Formula; Symmetry; Case; Method; Remark; Result
As1 Nb1 S1; Immm, #71; +3% [001] uniaxial strain; rev-vdW-DF2; without LO-TO splitting; highest optical phonon frequency at Γ 306 cm⁻¹
intermetallic NbRuIrCo; Pmmm, #47; +1.6% biaxial strain parallel to (001); rMS-RPBEl; -; V/N 14 Å3/atom
beryllium zinc selenide BeZn4Se5; I-4, #82; -; MACE-MPA-0 (machine-learned potential); -; V/N 22 Å3/atom
indium telluride In2Te; C2/m, #12; under biaxial strain of -4.5% in the (001) plane, other dimensions fixed; HSE; -; density of electronic states g(E) within roughly 0.2 eV on either side of the Fermi level 0.284 states/eV per atom
intermetallic MoRh2Cu; I4/mmm, #139; -; r²SCAN; -; "density of electronic states g(E) within roughly 0.4 eV on either side of the Fermi level 0.568 states/eV per atom; highest Γ-point phonon frequency of the simulation cell 251.0 cm⁻¹"
zirconium nickel germanide Zr2NiGe; P21/m, #11; -; GGA-PBEsol; -; density of electronic states g(E) within roughly 0.2 eV on either side of the Fermi level 0.962 states/eV per atom
Ga2SbAs; R3m; 2 + 2 superlattice; PET-OMat-S (machine-learned potential); -; "orientation-averaged phonon thermal conductivity at 300 K 13.40 W/mK; basal-plane (⊥ c) lattice thermal conductivity at T = 300 K 14.91 W/mK; c-axis lattice thermal conductivity at 300 K 10.39 W/mK; orientation-averaged phonon thermal conductivity at 300 K for isotopically pure material 13.62 W/mK"
lithium zinc thiophosphate (LiZnPS4); I-4, #82; -; MACE-MPA-0 (machine-learned potential); -; ΔEf -0.7 eV/atom
strontium copper iodide Sr2CuI6; C2/m, #12; -; r2SCAN+rVV10; -; V/N 36 Å3/atom
BeCu2SnSe4; I-42m; on the lattice of BeCu2SnS4; PET-OMat-S (machine-learned potential); -; min. optical phonon freq. at Γ (imag. as negative) -43.97 cm⁻¹
calcium rhodium phosphide Ca2Rh3P; R-3m, #166; -; r2SCAN+D3(BJ); -; V/N 16 Å3/atom
intermetallic Au2PdZn; P4/mmm, #123; -; GGA-PBEsol; -; ΔEf -0.2 eV/atom
Ge5 S1 Se1 Te3; Cm, #8; -2% biaxial strain parallel to (001); GGA-PBEsol; -; min. optical phonon freq. at Γ (imag. as negative) 45.92 cm⁻¹
intermetallic Ta4CuNiAl4; Amm2, #38; -; r²SCAN; -; min. optical phonon freq. at Γ (imag. as negative) 88.04 cm⁻¹
intermetallic VW2; P-3m1, #164; -; LDA+SOC; -; calculated electronic band gap 0.0 eV
lithium tantalum bismuth oxide Li2TaBiO6; R3, #146; -; GGA-PBEsol; -; low-frequency dielectric constant 31
Bi1 I2 P1 Te2; Pm, #6; -; r²SCAN; doubtful; CBM effective mass 0.35 m_e
zirconium aluminum germanide ZrAl2Ge; I4/mmm, #139; -; DFT-LDA; -; ΔEf -0.5 eV/atom
hafnium zirconium molybdenum telluride HfZrMoTe6; P3m1, #156; -; HSE; -; calculated electronic band gap 0.0 eV
HfTi4S4Se6; P3m1; -; rVV10; -; bulk modulus B 38 GPa
Al2 In3 Sb1 Te6; C2/m, #12; -; PET-MAD-S 1.6 (machine-learned potential); without LO-TO splitting; highest optical phonon frequency at Γ 231 cm⁻¹
intermetallic Co5NiAl2; I4/mmm, #139; -; optB88-vdW; doubtful: it includes the strain energy of another functional's geometry; ΔEf -0.2 eV/atom
yttrium gallium aluminum carbide Y2GaAlC; P4/mmm, #123; -; r²SCAN; -; V/N 19 Å3/atom
calcite-type zinc carbonate; -; -3% biaxial strain parallel to (11-20); GGA-PBEsol; -; "energy difference ΔE with respect to the unstrained lattice 12.05 meV per atom; average in-plane normal stress (+ tensile, − compressive) -7.223 GPa"